Calculated properties

Calculations on V_O containing one H in amorphous In_3Ga_1Zn_1O_x with HISS (remark: a learned potential made the glass; not checked against measurements; leaves out levels buried in the valence band; some of its traps are shallow in r2SCAN, and may ionise in a larger cell) yield a site-to-site spread (SD) of the occupied defect Kohn-Sham eigenvalue, charge state -1 of 0.43 eV. Calculations on an O vacancy in amorphous In-Ga-Zn oxide (In:Ga:Zn = 1:3:2) with HISS (remark: a learned potential made the glass; leaves out levels buried in the valence band) yield a site-to-site spread (SD) of the occupied defect Kohn-Sham eigenvalue, charge state 0 of 0.32 eV. With HISS, we obtain for O vacancy in amorphous In–Ga–O with a cation ratio In:Ga of 1:1 (remark: a learned potential made the glass; leaves out levels buried in the valence band; some of its traps are shallow in r2SCAN, and may ionise in a larger cell) a site-to-site spread (SD) of the occupied defect Kohn-Sham eigenvalue, charge state 0 of 0.52 eV. Calculations on H_i defect in amorphous In-Zn oxide, cation ratio In:Zn = 1:1 with hybrid DFT (HSE06) (remark: a learned potential made the glass; not checked against measurements; leaves out levels buried in the valence band; some of its traps are shallow in r2SCAN, and may ionise in a larger cell) yield a standard deviation over sites of the filled Kohn-Sham defect level (charge -1, as a hydroxyl beside two trapped electrons) of 0.38 eV. With HSE06 (relaxed in HSE06), we obtain for an O vacancy holding one H in amorphous Ga-Zn oxide (Ga:Zn = 5:1) (remark: a learned potential made the glass; not checked against measurements; leaves out levels buried in the valence band) a site-to-site spread (SD) of the occupied defect Kohn-Sham eigenvalue, charge state -1 of 0.30 eV. With HISS, we obtain for interstitial hydrogen in amorphous indium gallium zinc oxide (In:Ga:Zn = 1:3:6) (remark: a learned potential made the glass; not checked against measurements; leaves out levels buried in the valence band; some of its traps are shallow in r2SCAN, and may ionise in a larger cell) a standard deviation over sites of the filled Kohn-Sham defect level (charge -1, as a hydroxyl beside two trapped electrons) of 0.57 eV. Calculations on H_i in amorphous InGaZnO4 with a low mass density of 5.53 g/cm³ with DFT (r2SCAN) (remark: a learned potential made the glass; not checked against measurements; leaves out levels buried in the valence band; some of its traps are shallow in r2SCAN, and may ionise in a larger cell) yield a standard deviation over sites of the filled Kohn-Sham defect level (charge -1, as a hydroxyl beside two trapped electrons) of 0.31 eV. With DD-PBE0, we obtain for missing oxygen atom in amorphous In-Ga-Zn oxide with In, Ga and Zn in the atomic ratio 1:2:1 (remark: a learned potential made the glass; may be too deep; leaves out levels buried in the valence band) a site-to-site spread (SD) of the occupied defect Kohn-Sham eigenvalue, charge state 0 of 0.35 eV. With hybrid DFT (HSE06), we obtain for interstitial H in amorphous Ga-Zn oxide (Ga:Zn = 1:5) (remark: a learned potential made the glass; not checked against measurements; leaves out levels buried in the valence band; some of its traps are shallow in r2SCAN, and may ionise in a larger cell) a standard deviation over sites of the filled Kohn-Sham defect level (charge -1, as a hydroxyl beside two trapped electrons) of 0.43 eV. With DFT (r2SCAN), we obtain for missing oxygen atom in amorphous In-Ga-Zn oxide with In, Ga and Zn in the atomic ratio 10:1:1 (remark: a learned potential made the glass; probably too shallow; leaves out levels buried in the valence band; some of its traps are shallow in r2SCAN, and may ionise in a larger cell) a site-to-site spread (SD) of the occupied defect Kohn-Sham eigenvalue, charge state 0 of 0.33 eV. With HISS, we obtain for H_i defect in amorphous In-Zn oxide, cation ratio In:Zn = 1:3 (remark: a learned potential made the glass; not checked against measurements; leaves out levels buried in the valence band; some of its traps are shallow in r2SCAN, and may ionise in a larger cell) a standard deviation over sites of the filled Kohn-Sham defect level (charge -1, as a hydroxyl beside two trapped electrons) of 0.50 eV. Calculations on O vacancy in amorphous In–Zn–O with a cation ratio In:Zn of 2:1 with HSE06 (relaxed in HSE06) (remark: a learned potential made the glass; probably too shallow; leaves out levels buried in the valence band; some of its traps are shallow in r2SCAN, and may ionise in a larger cell) yield a site-to-site spread (SD) of the occupied defect Kohn-Sham eigenvalue, charge state 0 of 0.26 eV.